Computed values

## O interstitial at the a-SiO$_2$/a-InGaZnO$_4$ interface, structural model 2, d = 5.2 Å from interface 2 into a-InGaZnO$_4$, bonding: 1 O (q = +2), 1 Si + 2 Zn (q = -2)
HISS results
remark: one site in one model; a metastable level in HSE06; its depth differs with its charge; the same calculation in HSE06 missed its lab check
-1/-2 trap level above the valence band edge of amorphous InGaZnO$_4$: 2.01 eV